Simulation summary

compound  system  functional  remark  log10 of the number of barrier crossings per second per free site from the gas at 1 Torr, 100 °C  log10 of the number of barrier crossings per second per free site from the gas at 1 Torr, 200 °C  log10 of the number of barrier crossings per second per free site from the gas at 1 Torr, 300 °C  log10 of the number of barrier crossings per second per free site from the gas at 1 Torr, 400 °C  log10 k_ads→TS (k in s⁻¹) at 100 °C  log10 k_ads→TS (k in s⁻¹) at 200 °C
hydroxylated (101) surface of α-cristobalite SiO₂, 4.9 OH nm⁻², all single silanols  reaction O-SiH2(NEt2)* + N2O → O-SiH(NEt2)(OH)* + N2 (oxidant's insertion; following O-H* + SiH2(NEt2)2 → O-SiH2(NEt2)* + HNEt2; the grafted Si is bonded to one O of the surface), 1.63 nm² simulation cell  transition-state theory on r2SCAN+rVV10  not checked against measurements  -20.7  -15.7  -12.4  -10.1  -14.2  -8.6